[r2SCAN] Sc2Ni2Zn3 [C2/m]: Drude plasma energy ħΩ_p = 4.15 eV, root-mean-square Fermi velocity = 4.36 ×10⁵ m/s, resistivity–mean free path product (ρλ) = 13.7 ×10⁻¹⁶ Ω m², smallest principal plasma frequency = 2.79 eV, ħω_p (max) = 5.03 eV, ρλ product along the best axis = 9.95 ×10⁻¹⁶ Ω m²
[r2SCAN] PrZnSn [P63/mmc]: optical absorption per unit volume of a small spherical particle in water between 400 and 700 nm = 13 μm²/μm³, optical absorption per unit volume of a small spherical particle in water between 700 and 1350 nm = 3.4 μm²/μm³
[r2SCAN] Y4NiB14 [P4/mnc]: Drude plasma energy ħΩ_p = 2.30 eV, root-mean-square Fermi velocity = 4.01 ×10⁵ m/s, resistivity–mean free path product (ρλ) = 40.1 ×10⁻¹⁶ Ω m², smallest principal plasma frequency = 2.09 eV, ħω_p (max) = 2.66 eV, ρλ product along the best axis = 30.3 ×10⁻¹⁶ Ω m²
[r2SCAN] Ag2Mo3O10 [C2/m]: ΔE_f = -1.60 eV atom⁻¹
[r2SCAN+rVV10] Ga5As3Se3 [Pmm2]: electron effective mass = 0.12 m₀
[r2SCAN] Ba5Pt2Au [Cmcm]: average QTAIM charge of Ba = 1.02 e, average QTAIM charge of Pt = -1.81 e, average QTAIM charge of Au = -1.48 e
[r2SCAN] Ca2Pd4SnSb3 [P-4m2] (remark: metallic, and in good metals electrons carry most of the heat): Pugh's ductility index (B/G) = 5.13, speed of longitudinal sound waves = 3.83 km s⁻¹, speed of sound (transverse waves) = 1.51 km s⁻¹, average speed of sound = 1.71 km s⁻¹, θ_Debye = 180 K, theoretical minimum κ_L = 0.48 W/mK
[HSE06] Na3LiRuO5 [P-1]: computed band gap E_g = 1.55 eV